Computed values

| compound | case | functional | remark | isotropic ⁶⁷Zn hyperfine coupling a [MHz] | axial ⁶⁷Zn hyperfine coupling b (A∥ = a + 2b) [MHz] |
|---|---|---|---|---|---|
| wurtzite zinc oxide | Cu-for-Zn substitution (CuZn), charge 0, spin 1/2, about Cs symmetry, nucleus: Zn with 4 O at 1.97 Å, 3.23 Å from the atom with the most spin | PBEsol on HSE06 geometries | not a gapped ground state in this method; its structure isn't quite that of the measured centre; the isotropic part lacks core polarization | -0.45 | 0.79 |